Ga2Al2B3P7 (I-4m2)
functional: GGA-PBEsol
remark: doubtful
mean clamped-ion dielectric constant: 10.45
average lattice thermal conductivity at 300 K: 42.77 W/m·K
lattice contribution to the thermal conductivity normal to the c axis at 300 K: 53.14 W/m·K
directionally averaged lattice thermal conductivity at 300 K without isotope scattering: 44.59 W/m·K
n∞ (orientational average): 3.233

Al2CO (aluminum monoxycarbide) (R-3m), +3% equibiaxial strain in (11-20)
functional: MACE-MPA-0 (machine-learned potential)
remark: without LO-TO splitting
highest Γ-point phonon frequency: 623 1/cm